compound & system & method & remark & Zr 3d5/2 XPS peak position on a binding-energy scale zeroed at the adsorbate-free surface's vacuum level and calibrated with one measured line [eV] \\
\hline
clean monoclinic ZrO2(-111) surface & surface Zr atom (bonded to 6 O, and to Cl of the adsorbate; 1.3 Å below the adsorbate-free surface's top heavy atom) beside reacted HCl (split into Cl (on Zr) and H (on O)), adsorbed at an areal density of 0.75/nm² & PBEsol ΔSCF on r²SCAN+rVV10 geometries & its lab check passed, but had no case like this; its calibration, in a metal, may not carry over; other products may be lower; less sure for a transition metal in a compound & 186.48 \\